Substitutional arsenic on the phosphorus site in monoclinic Y4PSe2S (P2/m) (1 in 4) was studied in r2SCAN, where its lattice constant a equals 6.929 Å, its lattice constant b equals 4.007 Å, its lattice constant c equals 7.058 Å, its mean distance from the doped site to its 6 nearest neighbours equals 2.809 Å and its change in volume per atom equals 0.513 %.
A neutral vacant indium site (site 3 of 5) in orthorhombic ordered InP0.5As0.5 (Pmm2) (32-atom cell) was studied in AM05 (remark: doubtful), where its net spin moment of the cell equals 0.937 μB.
The (110) surface plane of tetragonal Ti3Cu2Ga (P4/mmm) (3.9 Å film) was studied in PBEsol, where its surface energy equals 1.86 J/m².
A neutral vacant cadmium site (site 3 of 6) in rhombohedral MgCd6S3Te4 (R3m) (42-atom cell) was studied in HSE06 (remark: doubtful: the moment doesn't fit the electron count, so bands are partly filled on this k-mesh), where its calculated widest gap near the Fermi level equals 0.446 eV, its calculated gap between filled and empty levels equals 0.000 eV, its net spin moment of the cell equals 1 μB and its largest spin moment on one atom equals 0.145 μB.
monoclinic Ti2Al5 (C2/m) was studied in HSE06, where its calculated band gap equals 0.00 eV.
Within HSE06, substitutional bismuth on the titanium site in cubic ordered Zr0.75Ti0.25O2 (P-43m) (1 in 4) is found to have a calculated widest gap near the Fermi level of 2.022 eV, a calculated gap between filled and empty levels of 1.330 eV, a net spin moment of the cell of 1 μB and a largest spin moment on one atom of 0.169 μB.
Within optB86b-vdW, substitutional boron on the carbon site (4-fold site) in monoclinic SnSi7C2Ge6 (Cm) (1 in 6) (remark: doubtful: it includes the strain energy of another functional's geometry) is found to have a substitution energy of -0.68 eV.
Within PBEsol, tetragonal Tl2SeBr6 (I4/m) is found to have a lowest optical phonon at the zone centre (negative if imaginary) of 20.84 cm⁻¹.